r2SCAN+U predicts that NbFeLi4Te2O12 (space group P1) has an average spin moment per Fe atom including induced moments of 5 Bohr magnetons.
r2SCAN+U predicts that thallium manganese tin fluoride (Tl3Mn2SnF9) (space group P-3m1) has an average spin moment per Mn atom including induced moments of 5 Bohr magnetons.
r2SCAN+U+rVV10 predicts that rubidium thallium iron bromide (RbTlFeBr4) (space group P21) has an average spin moment per Fe atom including induced moments of 4 Bohr magnetons.
r2SCAN+U predicts that Al9CrO12(BO3)2 (space group P1) has an average spin moment per Cr atom including induced moments of 3 Bohr magnetons.
r2SCAN+U+rVV10 gives sodium manganese bromide (Na2MnBr6) (space group P21/c) an average spin moment per Mn atom including induced moments of 3 Bohr magnetons.
r2SCAN predicts that 6H-perovskite Ru2NiBa3O9 has an average spin moment per Ni atom including induced moments of 1.93 Bohr magnetons and an average spin moment per Ru atom including induced moments of 2.78 Bohr magnetons.
r2SCAN+U gives MnNa2P5O15 (space group P21/m) an average spin moment per Mn atom including induced moments of 4 Bohr magnetons.
r2SCAN+U predicts that Fe2P2O7 (space group P-1) has an average spin moment per Fe atom including induced moments of 4 Bohr magnetons.
r2SCAN gives barium lanthanum copper oxide (BaLaCu2O5) (space group P4/mmm) an average spin moment per Cu atom including induced moments of 1.06 Bohr magnetons.
r2SCAN predicts that Fe2Pr2O3S2 (space group I4/mmm) has an average spin moment per Fe atom including induced moments of 4 Bohr magnetons.
r2SCAN+U predicts that magnesium manganese tantalum oxide (Mg2MnTaO6) (space group P1) has an average spin moment per Mn atom including induced moments of 4 Bohr magnetons.
r2SCAN predicts that Mn3Ti3SiAs2 (space group P-62m) has an average spin moment per Mn atom including induced moments of 2.55 Bohr magnetons.